At the ωB97M-V/SMD//B3LYP-D4 with 12 explicit outer waters level, [La(H3SiO4)2(H2O)6]⁺(aq) (square antiprismatic, singlet, ligand bound by 2 O, protonated at O ×6; ligand, in any protonation state: silicate) shows a net IAO charge on the outer-sphere waters of 0.23 e.
At the ωB97M-V/SMD//B3LYP-D4 with 12 explicit outer waters level, aqueous [Ge(C6H4O2)2(OH)2]²⁻ (octahedral, singlet, ligand bound by 4 phenolic O; ligand, in any protonation state: catecholate) shows a net IAO charge on the outer-sphere waters of -0.50 e.
At the ωB97M-V/SMD//B3LYP-D4 with 12 explicit outer waters level, [Pt(C2O4)2]²⁻ dissolved in water (square planar, singlet, ligand bound by 4 carboxyl O; ligand, in any protonation state: oxalate) shows a net IAO charge on the outer-sphere waters of -0.48 e.
At the ωB97M-V/SMD//B3LYP-D4 with 12 explicit outer waters level, [TaO(C3H2O4)(OH)3]²⁻ dissolved in water (octahedral, singlet, ligand bound by 2 carboxyl O; ligand, in any protonation state: malonate) shows a net IAO charge on the outer-sphere waters of -0.41 e.